DFT results

When HfPtSi (F-43m) (-1.2% biaxial strain in the (001) plane) is calculated with LDA (remark: doubtful), the mean electron effective mass is 1.08 electron masses.

We ran PBEsol on Cd3HgTe4 (P-43m) (remark: doubtful: the gap is so narrow that the bands may be inverted) and found that its mean electron effective mass is 0.02 electron masses.

When ScAlN2 (P4/mmm) (-0.5% uniaxial strain along [110]) is calculated with PBEsol, the mean electron effective mass is 0.20 electron masses.

We ran r2SCAN on cubic Mg<sub>3</sub>ZnO<sub>4</sub> (Pm-3m, no. 221) and found that its mean electron effective mass is 0.30 electron masses.